DFT results

crystal  symmetry  case  functional  remark  result
AgNiPtO$_{4}$  Imma  neutral V$_{O}$ (next to 1 Ag, 1 Ni and 2 Pt), 28 atoms per supercell  PBEsol  -  average DOS within approximately ±0.4 eV of the Fermi level 0.294 states/eV per atom; spin polarization near E$_{F}$ 30.70 %; net μ$_{spin}$ per cell 3.806 Bohr magnetons; maximum atom-resolved spin moment 0.788 Bohr magnetons
Na2SrThTe4  P2/m  Sb substituting for Te (next to 3 Na, 1 Sr and 2 Th), 1 in 16  r2SCAN  -  substitution energy 2.29 eV
VNbO$_{4}$  C2/m  (110) facet, 11.0 Å thick layer  vdW-DF  doubtful: it includes the strain energy of another functional's geometry  surface energy γ 0.78 J/m^2
Rh$_{7}$Al$_{3}$  C2/m  (100) facet, 12.8 Å thick layer  r2SCAN  -  surface energy γ 2.27 J/m^2
A15 V$_{3}$Pt  Pm$\bar{3}$n  Co$_{Pt}$, substituted fraction x = 1/8  AM05  -  average DOS within approximately ±0.4 eV of the Fermi level 1.260 states/eV per atom
SnIrPtO6  Cm  -  HSE06+D3(BJ)  doubtful: a missing or small moment may come from starting with too little spin, or none  magnetic moment per atom 0.00 Bohr magnetons per atom
LiCa3SbO6  R-3c  Zn substituting for Ca, 1 in 12  r2SCAN+D3(BJ)-ATM  -  substitution energy 4.42 eV
ScSb$_{3}$S$_{6}$  P2$_{1}$/m  P$_{S}$ (site 4 of 6), substituted fraction x = 1/24  r2SCAN+D3(BJ)  -  theoretical max. energy gap near E$_{F}$ 0.825 eV; theoretical electronic gap between occupied and empty levels 0.000 eV
Zr$_{2}$ZnAl  Amm2  (010) facet, 6.7 Å thick layer  HSE06  -  theoretical band gap 0.00 eV
Sc$_{2}$IrPt  P4/mmm  (110) facet, 6.8 Å thick layer  HSE06  doubtful: it includes the strain energy of another functional's geometry  surface energy γ 1.61 J/m^2
HfTa2Ge2  P4/mbm  (100) surface, 10.4 Å film  r2SCAN  -  average DOS within approximately ±0.2 eV of the Fermi level 0.646 states/eV per atom
Zr3AlS  Cmcm  neutral Al-on-Zr antisite (15-fold site), 30-atom cell, from the pure elements  TM  doubtful: it includes the strain energy of another functional's geometry  energy of formation 1.90 eV